Calculated properties

* clean W(110) surface, reaction HfCp(NMe2)3 → Hf(C5H5)(NMe2)2* + NMe2* (HfCp(NMe2)3 = (cyclopentadienyl)tris(dimethylamido)hafnium) at a full inhibitor layer of 1-octanethiol (bound by OctSH → C8H17S* + ½ H2; 6.1 per nm²), less one molecule per cell,, cell footprint 1.48 nm², gas pressure set to 10 Pa: transition-state theory on optB88-vdW//r2SCAN+rVV10 (remark: not checked against measurements; from a constrained structure, not a true saddle; the inhibitors move aside, over an unknown barrier; with estimated vibrations) log10 of the rate constant of the reaction from the adsorbed state in s⁻¹ (250 °C) -83.6
* amorphous SiO₂ surface bearing 4.1 OH groups per nm², reaction O-H* + CCTBA → O-Co2(CO)6(C6H10·H)* (CCTBA = dicobalt hexacarbonyl tert-butylacetylene) at a full inhibitor layer of (dimethylamino)trimethylsilane (bound by SiMe3(NMe2) + H* → SiC3H9* + C2H7N; 2.8 per nm²), cell footprint 1.45 nm², gas pressure set to 10 Pa: transition-state theory on rev-vdW-DF2//r2SCAN+rVV10 (remark: not checked against measurements; a structure isn't fully relaxed; from a constrained structure, not a true saddle; one patch of a glass that a learned potential made; other bonds change too; the slab has a lower form; with estimated vibrations) log10 of the rate constant of the reaction from the adsorbed state in s⁻¹ (250 °C) -30.2